Calculated properties

Within PBEsol, HfMnPt2 in I4/mmm is found to have a B_0 of 201 GPa.

Within PBEsol, BiIMgS2 in C2/m, no. 12 is found to have a B_0 of 43 GPa.